Formula	Symmetry	Case	Theory	Result
orthorhombic titanium boride (Ti2B3)	Cmcm, no. 63	wavelength: 450, thickness: 10	DFT-PBEsol	smallest principal plasma frequency ħω_p 3.48 eV; optical reflectance for 450 nm light 51 %; −ε_1/ε_2 at 450 nm 0.00; lightness in CIE L*a*b* colour space 77; a* -2; b* 1
monoclinic rubidium potassium iodide (RbKI3)	Cm, no. 8	-	r²SCAN+rVV10	smallest principal plasma frequency ħω_p 0.01 eV; planar-surface α_s 65 %; −ε_1/ε_2 at 633 nm 0.00; optical reflectance for 633 nm light 37 %
rhombohedral Sr-Pt compound Sr2Pt	R-3m, no. 166	wavelength: 633, thickness: 10	DFT-PBEsol	smallest principal plasma frequency ħω_p 2.60 eV; optical reflectance for 633 nm light 52 %; −ε_1/ε_2 at 633 nm 0.40; lightness in CIE L*a*b* colour space 71; a* 12; b* 12
IrPtP	F-43m	wavelength: 800, thickness: 10	DFT-PBEsol	smallest principal plasma frequency ħω_p 4.72 eV; ratio of the second-largest to the largest principal plasma energy 1; optical reflectance for 800 nm light 56 %; −ε_1/ε_2 at 800 nm 0.00; lightness in CIE L*a*b* colour space 80; a* -4
tetragonal Ca-Tl-In compound CaTl2In	P4/mmm, no. 123	wavelength: 633, thickness: 10	DFT-PBEsol	smallest principal plasma frequency ħω_p 7.59 eV; ratio of the second-largest to the largest principal plasma energy 1; optical reflectance for 633 nm light 85 %; −ε_1/ε_2 at 633 nm 2.21; lightness in CIE L*a*b* colour space 93; a* -1
rhombohedral lithium platinum fluoride (Li3Pt2F)	R-3m, no. 166	wavelength: 633, thickness: 10	r²SCAN+rVV10	smallest principal plasma frequency ħω_p 0.76 eV; energy of the lowest plasmon mode 8.52 eV; energy width ΔE of the transparent range above the lowest plasmon resonance 0.00 eV; optical reflectance for 633 nm light 57 %; −ε_1/ε_2 at 633 nm 1.21; lightness in CIE L*a*b* colour space 79
trigonal aluminum zirconium nitride (Al5Zr19N24)	P3m1, no. 156	-	DFT-r2SCAN	smallest principal plasma frequency ħω_p 0.01 eV; planar-surface α_s 16 %; −ε_1/ε_2 at 800 nm 8.17; optical reflectance for 800 nm light 95 %; T_vis (daylight, 10 nm thick film) 75 %; ΔR between polarizations at 800 nm 2 points
Lu2PBr2	P-3m1	-	r²SCAN+rVV10	smallest principal plasma frequency ħω_p 0.58 eV; planar-surface α_s 60 %; −ε_1/ε_2 at 1064 nm 2.63; optical reflectance for 1064 nm light 66 %; T_vis (daylight, 10 nm thick film) 89 %; ΔR between polarizations at 1064 nm 67 points
hexagonal Li-Cu-Sn compound LiCuSn	P63/mmc, no. 194	wavelength: 250, thickness: 10	DFT-PBEsol	smallest principal plasma frequency ħω_p 5.79 eV; ratio of the second-largest to the largest principal plasma energy 0.76; optical reflectance for 250 nm light 55 %; −ε_1/ε_2 at 250 nm 0.75; lightness in CIE L*a*b* colour space 87; a* 1
rhombohedral Li-Ag-Al compound Li2Ag2Al	R-3m, no. 166	-	DFT-r2SCAN	smallest principal plasma frequency ħω_p 6.36 eV; planar-surface α_s 18 %; −ε_1/ε_2 at 350 nm 0.00; optical reflectance for 350 nm light 29 %; T_vis (daylight, 10 nm thick film) 48 %; ΔR between polarizations at 350 nm 6 points
hexagonal yttrium nitride (YN6)	P63/m, no. 176	-	DFT-r2SCAN	smallest principal plasma frequency ħω_p 1.13 eV; planar-surface α_s 50 %; −ε_1/ε_2 at 800 nm 0.92; optical reflectance for 800 nm light 53 %; T_vis (daylight, 10 nm thick film) 51 %; ΔR between polarizations at 800 nm 10 points
rhombohedral YHCl	R-3m, no. 166	-	r²SCAN+rVV10	smallest principal plasma frequency ħω_p 0.43 eV; planar-surface α_s 70 %; −ε_1/ε_2 at 633 nm 0.00; optical reflectance for 633 nm light 32 %
hexagonal rubidium scandium iodide (RbScI3)	P63/mmc, no. 194	-	r²SCAN+rVV10	smallest principal plasma frequency ħω_p 0.83 eV; planar-surface α_s 84 %
rhombohedral lithium tin arsenide (LiSn2As2)	R-3m, no. 166	-	DFT-r2SCAN	smallest principal plasma frequency ħω_p 3.17 eV; planar-surface α_s 57 %; −ε_1/ε_2 at 300 nm 0.61; optical reflectance for 300 nm light 62 %; T_vis (daylight, 10 nm thick film) 29 %
hexagonal Ca2PdSiC6	P-6m2, no. 187	wavelength: 633, thickness: 10	DFT-PBEsol	smallest principal plasma frequency ħω_p 1.05 eV; ratio of the second-largest to the largest principal plasma energy 1; optical reflectance for 633 nm light 61 %; −ε_1/ε_2 at 633 nm 0.52; lightness in CIE L*a*b* colour space 77; a* 2
RbAu	I41/amd	-	DFT-r2SCAN	smallest principal plasma frequency ħω_p 1.39 eV; planar-surface α_s 47 %; −ε_1/ε_2 at 633 nm 0.75; optical reflectance for 633 nm light 58 %; T_vis (daylight, 10 nm thick film) 84 %; ΔR between polarizations at 633 nm 52 points
rhombohedral calcium tantalum nitride (CaTaN2)	R-3m, no. 166	-	DFT-r2SCAN	smallest principal plasma frequency ħω_p 3.94 eV; planar-surface α_s 50 %; −ε_1/ε_2 at 633 nm 0.00; optical reflectance for 633 nm light 24 %; ΔR between polarizations at 633 nm 14 points; ratio of the second-largest to the largest principal plasma energy 1
tetragonal Mg-Ir compound MgIr4	I4/m, no. 87	wavelength: 633, thickness: 10	DFT-PBEsol	smallest principal plasma frequency ħω_p 3.10 eV; ratio of the second-largest to the largest principal plasma energy 0.79; optical reflectance for 633 nm light 68 %; −ε_1/ε_2 at 633 nm 0.10; lightness in CIE L*a*b* colour space 86; a* 0.00
trigonal mercury niobium chloride (Hg4NbCl6)	P-31m, no. 162	-	r²SCAN+rVV10	smallest principal plasma frequency ħω_p 0.34 eV; planar-surface α_s 47 %; −ε_1/ε_2 at 633 nm 0.02; optical reflectance for 633 nm light 55 %; T_vis (daylight, 10 nm thick film) 83 %; ΔR between polarizations at 633 nm 50 points
rhombohedral Y2PBr2	R-3m, no. 166	-	r²SCAN+rVV10	smallest principal plasma frequency ħω_p 0.31 eV; planar-surface α_s 61 %; −ε_1/ε_2 at 1064 nm 1.79; optical reflectance for 1064 nm light 65 %; T_vis (daylight, 10 nm thick film) 75 %; ΔR between polarizations at 1064 nm 64 points
HfTa8	I4/mmm	wavelength: 885, thickness: 10	DFT-r2SCAN	smallest principal plasma frequency ħω_p 5.54 eV; optical reflectance for 885 nm light 86 %; −ε_1/ε_2 at 885 nm 2.26; lightness in CIE L*a*b* colour space 70; a* 13; b* 2
tetragonal cadmium zirconium chloride (Cd2ZrCl5)	I4/m, no. 87	-	r²SCAN+D4	smallest principal plasma frequency ħω_p 0.21 eV; −ε_1/ε_2 at 633 nm 0.00; optical reflectance for 633 nm light 16 %; planar-surface α_s 72 %
tetragonal Sr-In compound SrIn4	I4/mmm, no. 139	wavelength: 633, thickness: 10	DFT-PBEsol	smallest principal plasma frequency ħω_p 2.74 eV; optical reflectance for 633 nm light 62 %; −ε_1/ε_2 at 633 nm 0.07; lightness in CIE L*a*b* colour space 85; a* -2; b* -4
hexagonal palladium gallium antimonide (Pd2GaSb)	P-6m2, no. 187	wavelength: 633, thickness: 10	DFT-r2SCAN	smallest principal plasma frequency ħω_p 5.36 eV; optical reflectance for 633 nm light 54 %; −ε_1/ε_2 at 633 nm 0.48; lightness in CIE L*a*b* colour space 79; a* -3; b* -2
trigonal magnesium palladium indium antimonide (Mg3Pd3InSb2)	P3m1, no. 156	-	DFT-r2SCAN	smallest principal plasma frequency ħω_p 2.94 eV; planar-surface α_s 32 %; −ε_1/ε_2 at 633 nm 2.00; optical reflectance for 633 nm light 77 %; T_vis (daylight, 10 nm thick film) 65 %; ΔR between polarizations at 633 nm 3 points
cubic Cu-Sn compound Cu7Sn	Fm-3m, no. 225	-	DFT-r2SCAN	smallest principal plasma frequency ħω_p 6.50 eV; planar-surface α_s 23 %; −ε_1/ε_2 at 633 nm 1.33; optical reflectance for 633 nm light 73 %; T_vis (10 nm film) 36 %
tetragonal Ba-Pd-Al compound BaPd2Al2	I4/mmm, no. 139	wavelength: 633, thickness: 10	DFT-PBEsol	smallest principal plasma frequency ħω_p 4.88 eV; ratio of the second-largest to the largest principal plasma energy 1; optical reflectance for 633 nm light 74 %; −ε_1/ε_2 at 633 nm 1.37; lightness in CIE L*a*b* colour space 84; a* -3
TaRh2B2	P31	wavelength: 633, thickness: 10	DFT-r2SCAN	smallest principal plasma frequency ħω_p 1.64 eV; optical reflectance for 633 nm light 54 %; −ε_1/ε_2 at 633 nm 0.00; lightness in CIE L*a*b* colour space 79; a* -1; b* -1
half-Heusler MgPdSb	-	wavelength: 633, thickness: 10	DFT-PBEsol	smallest principal plasma frequency ħω_p 6.20 eV; energy width ΔE of the transparent range above the lowest plasmon resonance 0.00 eV; optical reflectance for 633 nm light 23 %; −ε_1/ε_2 at 633 nm 0.18; lightness in CIE L*a*b* colour space 51; a* 4
Li2RhCu	Pmmm	wavelength: 633, thickness: 10	DFT-r2SCAN	smallest principal plasma frequency ħω_p 2.82 eV; optical reflectance for 633 nm light 56 %; −ε_1/ε_2 at 633 nm 0.26; lightness in CIE L*a*b* colour space 79; a* 0.00; b* 4
rhombohedral UB2C	R-3m, no. 166	wavelength: 633, thickness: 10	DFT-r2SCAN	smallest principal plasma frequency ħω_p 1.76 eV; ratio of the second-largest to the largest principal plasma energy 1; optical reflectance for 633 nm light 48 %; −ε_1/ε_2 at 633 nm 0.00; lightness in CIE L*a*b* colour space 73; a* 2
Li5Zr2N4	P-3m1	-	DFT-r2SCAN	smallest principal plasma frequency ħω_p 0.97 eV; planar-surface α_s 67 %; T_vis (daylight, 200 nm thick film) 35 %